Calculated properties

Formula	Space group	System	Functional	Remark	Result
trigonal CuNi2Co2 (10-10)	P-3m1	4.3 Å thick layer	PBEsol+SOC	-	computed bandgap energy 0.00 eV
CoNi5Ga2	I4/mmm	-	DFT-PBEsol	-	bulk modulus B 206 GPa
Ge2S3Te	-	sheet	TASK	-	N(E) within ~0.4 eV of E_F 0.174 states/eV per atom
tetragonal PdTiMg	P4/nmm	niobium-on-titanium substitution, sublattice concentration 1/8	DFT-PBEsol	-	energy of substitution 0.41 eV
rhombohedral EuRbS2	R-3m	arsenic-on-sulfur substitution, sublattice concentration 1/14	DFT-r2SCAN	-	energy of substitution 2.55 eV
orthorhombic ordered NbW0.5Mo0.5Si4	Cmm2	neutral interstitial hydrogen, 36-atom simulation cell	BEEF-vdW	-	N(E) within ~0.4 eV of E_F 0.255 states/eV per atom
trigonal ordered Ga0.75Al0.25P0.5Sb0.5 (11-20)	P3m1	8.2 Å thick layer	DFT-HSE06	-	CBM depth below vacuum 3.61 eV
tetragonal ordered In0.5Al0.5Se (100)	I4/mcm	4.1 Å thick layer	DFT-r2SCAN	-	E_vac − E_VBM 5.56 eV
orthorhombic AlNa3As2	Ibam	neutral vacancy on the arsenic sublattice, 48-atom simulation cell	HSE06+SOC	doubtful	computed largest E_g near the Fermi energy 0.708 eV
monoclinic TiVLiSe4 (010)	Cm	8.7 Å thick layer	DFT-r2SCAN	doubtful	largest atomic spin magnetic moment 1.771 Bohr magnetons
pyrochlore Hg2Sb2O7	-	neutral mercury antisite on the antimony site, 44-atom simulation cell	DFT-PBEsol	-	N(E) within ~0.4 eV of E_F 0.347 states/eV per atom
CdSiSb2	-	(110) surface slab, film thickness ~9 Å, plane indexed on the ordered lattice, As replacing the outermost Sb atoms	DFT-r2SCAN	-	CBM depth below vacuum 4.49 eV
cubic Sn3Y4	I-43d	-	BEEF-vdW	-	N(E) within ~0.4 eV of E_F 0.557 states/eV per atom
tetragonal Ni3Fe2Mn5	P4/mmm	-	AM05	-	net magnetization 1.88 μ_B/atom
Zr3Ir2RhAl3	P31m	neutral Ir vacancy, 27-atom cell, from the pure elements	TM	doubtful: it includes the strain energy of another functional's geometry	defect formation enthalpy ΔH_f 2.65 eV
tetragonal ordered Ti2Ge0.5Si0.5 (101)	P4/mcc	9.6 Å thick layer	DFT-PBEsol	-	N(E) within ~0.2 eV of E_F 0.868 states/eV per atom